MACE-MPA-0+D3(BJ) (machine-learned potential) run on rhombohedral ScInGaAlO6 [R3] finished: ΔH_mix relative to In2GaAlO6 (R3) and Sc2GaAlO6 (R3) = 6.396 meV atom⁻¹